First-principles data

Crystal	Case	Functional	Hf-O Wiberg bond order (bond to the leaving group)	Intrinsic atomic orbital charge on the central Hf [e]	Intrinsic atomic orbital charge on the leaving O [e]	Hf-O Wiberg bond order (forming bond)
first transition state in the aqueous cleavage of the Hf-O bond of Hf(OH)3-OY(OH)2(H2O) (a cluster model of doped or mixed HfO2) by H2O2 (keeping its O-O bond)	3 further explicit waters, etchant at 1 mol/L, a path on which the metal first binds the new group; at this point: Hf-O forms and H transfer	ωB97M-V/SMD//B3LYP-D4	0.55	1.78	-0.82	0.04